Q: What does r²SCAN on HSE06 geometries give for Y at the Hf position complexed with Lu at the Hf position (Y_Hf–Lu_Hf) in monoclinic HfO2 (P21/c, no. 14) (charge -1, spin 1/2, about C1 symmetry, nucleus: Hf with 7 O at 2.05 to 2.21 Å, 2.1 Å from the atom with the most spin) (remark: this charge is never the stable one)?
A: The N↑ − N↓ in the atom's Voronoi cell is -0.017 electrons.

Q: What does DFT-HSE06 give for Ni in an interstitial position complexed with a Zn substitutional (Ni_i–Zn_Si) in Si (charge -1, spin 1/2, about Cs symmetry, nucleus: Si with 4 Si at 2.36 Å, 5.88 Å from the atom with the most spin, mean of 2 alike)?
A: The N↑ − N↓ in the atom's Voronoi cell is 0.017 electrons, the integrated s spin density inside the atomic PAW sphere is 0.002 electrons, the p contribution to the site's PAW-sphere spin magnetisation is 0.006 electrons and the d contribution to the site's PAW-sphere spin magnetisation is 0.001 electrons.